First-principles data

tetragonal CaMoTeO₆ (P4̄2₁m, tetragonal) by r2SCAN -> density ρ 4.60 g cm⁻³, signed distance to the hull of all other phases (positive above) 55 meV atom⁻¹, E_coh 5.14 eV atom⁻¹
tetragonal CsCu₃O₄ (P4/mmm, tetragonal) by r2SCAN+U+rVV10 -> site magnetic moment (max.) 0.62 μB, volume magnetization μ0M 0.00 T, ferromagnetic stabilization energy relative to the lowest competing magnetic order -191 meV per magnetic atom
orthorhombic TiMoCo₂Si₂ (Pmn2₁, orthorhombic) by r2SCAN+rVV10 -> average volume per atom 12.4 Å^3/atom
CsSnTe2 (C2/m) by HSE06 -> calculated smallest direct gap 1.26 eV
orthorhombic NaV₈S₁₀ (Pmm2, orthorhombic) by r2SCAN -> ΔEf -1.28 eV atom⁻¹
monoclinic KSn₂Sb₂ (C2/m, monoclinic) by r2SCAN+rVV10 -> bulk modulus B 31 GPa
orthorhombic Li₃Cu₂AlSi₂S₈ (Pma2, orthorhombic) by HSE06 -> net magnetic moment μ 0.00 μ_B/atom
cubic Pt₇Al (Fm3̄m, cubic), (110)-oriented surface by r2SCAN -> surface energy per unit area 1.90 J/m^2
tetragonal LiMg₄InO₆ (P4/nmm, tetragonal) by r2SCAN+rVV10 -> density ρ 4.51 g cm⁻³, signed distance to the hull of all other phases (positive above) 25 meV atom⁻¹, E_coh 5.04 eV atom⁻¹
orthorhombic YMnB₂ (Pnma, orthorhombic) by r2SCAN -> average volume per atom 12.5 Å^3/atom
orthorhombic Ca₃TeSe₂ (Pmmn, orthorhombic), (010)-oriented surface by r2SCAN+rVV10 -> surface energy per unit area 0.49 J/m^2
monoclinic Tl₂WO₆ (C2/c, monoclinic) by HSE06 -> ΔEf -1.22 eV atom⁻¹